DFT results

Al3BN4 (P-43m) | r²SCAN | theoretical density: 3.330 g/cm3 | average distance from each atom to its closest neighbor: 1.739 Å | a-axis length: 4.192 Å | mean Al-site bond distance (CN = 4): 1.874 Å